First-principles data

Fr3HBrCl (space group C2/m) | HSE06 hybrid DFT | calculated E$_{gap}$: 3.5 eV
CaSn$_2$Pb$_2$S$_5$ (space group Imm2, No. 44) | HISS | calculated E$_{gap}$: 0.9 eV
CdGaSbSe (space group R3m, No. 160) | r2SCAN meta-GGA | calculated smallest direct gap: 0.556 eV
Cd3Zn2S4Te (space group R3m) | PET-MAD-S 1.6 (machine-learned potential) | bulk modulus: 59 GPa
ordered Hg$_{0.5}$Cd$_{0.5}$S$_{0.5}$Se$_{0.5}$ (space group R3m, No. 160) | N12-SX | atomic volume: 27 A^3/atom
SiSSe (space group C2/m, No. 12) | r2SCAN+D3(BJ) | calculated smallest direct gap: 2.909 eV
Ba$_3$Zn$_2$O$_5$ (space group Immm, No. 71) | DFT (PBEsol) | bulk modulus: 91 GPa
Ac4N2TeSeI2 (space group Cm) | PET-MAD-S 1.6 (machine-learned potential) | v$_t$ (polycrystal): 1.478 km s⁻¹ | Θ$_D$ (elastic): 153.3 K